{"formula": "cubic diamond (C)", "case": "N on a lattice site, optimal growth conditions for forming the defect", "xc": "r²SCAN with HSE06 band edges", "formation energy with Fermi level at valence band top (charge +1) [eV]": 1.32, "formation energy with Fermi level at valence band top (charge 0) [eV]": 4.70, "formation energy with Fermi level at valence band top (charge -1) [eV]": 9.30}
{"formula": "CdZnGe2P4", "sg": "I-4", "case": "Cd on Zn's site, in the growth that favours it most", "xc": "r²SCAN with HSE06 band edges", "formation energy with Fermi level at valence band top (charge 0) [eV]": 0.01}